DFT results

Q: What does r2SCAN give for the (010) face of Mn3Al4Ge2 (space group Fdd2)?
A: The WF is 4.20 eV.

Task: estimate the r2SCAN+rVV10 result for WMoS8 (space group Amm2).
Answer: lowest Γ-point optical vibrational wavenumber 10 cm-1, frequency of the highest optical mode at the Γ point (LO–TO splitting included) 477 cm-1 and largest eigenvalue of the static dielectric tensor 10.5

Q: What does r2SCAN give for CaHf2O5 (space group P21/c)?
A: The ΔEf is -3.65 eV per atom.

Q: What does r2SCAN+U give for Cu2Nb4O11 (space group P21)?
A: The modulus of rigidity (G) is 55 GPa.

Task: estimate the r2SCAN+rVV10 result for LaSbTe (space group Pnma).
Answer: ρ_calc 6.87 g/cc, formation energy ΔEcp relative to the most competing phases -97 meV atom⁻¹, E_coh 4.67 eV per atom and DOS at EF 0.05 per eV per atom

In the lab, SrTiO3 (Pm-3m) shows a formation enthalpy of -1672.4 kJ/mol, or -3.4666 eV/atom (298 K).
Task: estimate the r2SCAN result for SrTiO3 (STO) (space group Ima2).
Answer: ΔEf -3.45 eV per atom

Q: What does r2SCAN+D4 give for BiAsO3 (space group Cc) (remark: without LO-TO splitting)?
A: The highest Γ-point phonon frequency is 731 cm-1.

Q: What does r2SCAN, intrinsic part, bands filled at 300 K give for PtAuInBi (space group P3m1)?
A: The spin Hall conductivity (r2SCAN) is -295 ħ/e S/cm and the collinear spin Hall conductivity from r2SCAN with spins parallel to the spin current is 253 ħ/e S/cm.

Q: What does HSE06 give for Mg4Cd2SeS5 (space group P3m1)?
A: The theoretical direct band gap is 2.43 eV.

Q: What does r2SCAN give for CrRuB8 (space group Fdd2)?
A: The 58.4 nm reflectivity calculated with time-dependent DFT is 36.6 %, the 30.4 nm reflectivity calculated with time-dependent DFT is 1.18 %, the absorption length at 58.4 nm (TDDFT) is 6.3 nm and the absorption length at 30.4 nm (TDDFT) is 30.6 nm.

Task: estimate the r2SCANh result for Li5Zr5Os4AlSn5 (space group I-4).
Answer: V/N 17.2 Å3/atom

Q: What does r2SCAN give for WIrPt (space group Imm2)?
A: The net spin moment is 0.00 Bohr magnetons per atom.

Task: estimate the r2SCAN+rVV10 result for K2CdZnP2 (space group Pmm2).
Answer: V/N 25.7 Å3/atom

Q: What does r2SCAN+rVV10 give for the (0001) face of InSnBi (space group P63/mmc)?
A: The surface energy σ is 0.49 J m-2.

Task: estimate the r2SCAN result for Mg2BeN2 (space group I4/mmm).
Answer: modulus of rigidity (G) 35 GPa and Young modulus 94 GPa

Q: What does Meep, on r2SCAN give for Y3Zn2Al2Si4 (space group P63/mmc)?
A: The extinction ratio of the wire grid at 365 nm is 34.8 dB and the wire-grid polarizer transmittance at 365 nm is 64 %.

Task: estimate the r2SCAN result for LiAgB2S4 (space group I-4).
Answer: incompressibility 86 GPa

Q: What does rev-vdW-DF2 give for PtSe (space group R-3m)?
A: The V/N is 19.9 Å3/atom.

Q: What does r2SCAN give for Na2Co2GeO6 (space group C2/m)?
A: The V/N is 10.3 Å3/atom.

Task: estimate the r2SCAN result for Si2B2O7 (space group Pmn21).
Answer: theoretical band gap 7.02 eV

Task: estimate the r2SCAN+rVV10 result for Mg4Sb2S7 (space group P-1) (no spin).
Answer: ΔEf -1.12 eV per atom

Task: estimate the linear response in PBEsol result for ThTl3 (space group Pm-3m).
Answer: electron-phonon coupling constant 0.40

Task: estimate the r2SCAN result for NbS (niobium monosulfide) (space group P-6m2).
Answer: ρ_calc 6.64 g/cc, E_coh 5.76 eV per atom and DOS at EF 0.631 per eV per atom

Task: estimate the r2SCAN result for the (01-12) face of Au2In3 (space group P-3m1).
Answer: WF 4.27 eV

As measured, As4O6 (Fd-3m) has a density of 3.87 g/cm³ (arsenolite, 298 K, X-ray density) and a cohesive energy of 4.1007 eV per atom (arsenolite, 0 K).
Q: What does r2SCAN+rVV10 give for cubic tetraarsenic hexoxide?
A: The ρ_calc is 4.03 g/cc, the formation energy ΔEcp relative to the most competing phases is 8 meV atom⁻¹ and the E_coh is 4.23 eV per atom.

Q: What does a thermal average over PBEsol's bands (fitted to HSE06's, with spin-orbit coupling) give for Cd3BeTe4 (space group I-42m) (carriers: electrons)?
A: The n-type conductivity effective mass from HSE06 bands is 0.134 m₀.

Task: estimate the r2SCAN+rVV10 result for the (01-18) face of Sb2TeSe2 (space group R3m).
Answer: surface energy σ 0.33 J m-2

Q: What does r2SCAN+rVV10 give for Cs2Tl2PdSn2Te9 (space group P42/mcm)?
A: The ρ_calc is 6.39 g/cc, the formation energy ΔEcp relative to the most competing phases is 24 meV atom⁻¹ and the E_coh is 3.01 eV per atom.

Task: estimate the a learned potential result for YBiTe (space group P4/nmm) (pair: Bi Te).
Answer: ML-potential energy change for the most favourable interchange of two atoms (ML-relaxed cells, not DFT-relaxed) 1.15 eV and ΔE of the lowest-energy other atomic arrangement vs. the reference crystal by machine-learning force field (minimal cells, or any cell if clearly more stable than the reference, MLFF-relaxed and not DFT-relaxed) 196 meV atom⁻¹

Task: estimate the HSE06 result for MgGa2O4 (magnesium gallate) (space group P213).
Answer: assured HSE06 electron DOS effective mass 0.30 m₀ and smallest vertical energy difference, up to 5 eV, between the electron band and the next band near the conduction band edge in HSE06 2.85 eV

Q: What does r2SCAN give for Fe2OsBe2Si3 (space group P4/mmm)?
A: The ρ_calc is 8.05 g/cc, the E_coh is 5.14 eV per atom and the DOS at EF is 0.137 per eV per atom.

Q: What does r2SCAN give for HgZn2Se3 (space group P42/mnm)?
A: The net spin moment is 0.00 Bohr magnetons per atom.